Q: What does PBEsol give for neutral V_Si (3-fold site) in YAlSi2 (yttrium aluminum silicide) (P-3m1, #164) (32 atoms per supercell) (remark: doubtful)?
A: The D(E) averaged from about 0.4 eV below to about 0.4 eV above EF is 0.263 states/eV per atom.

Task: estimate the r2SCAN result for the Hf-In-Bi compound Hf4InBi (Cmmm, #65).
Answer: D(E) averaged from about 0.4 eV below to about 0.4 eV above EF 0.604 states/eV per atom